Simulation summary

According to r²SCAN+D3(BJ), TaHfS2Se2 in P2/m has a density of states within about 0.4 eV of the Fermi level of 0.375 states/eV per atom.

According to PET-OMAD-S (machine-learned potential), In3SbTe2 in C2/m has a volume of 28 Å³ per atom.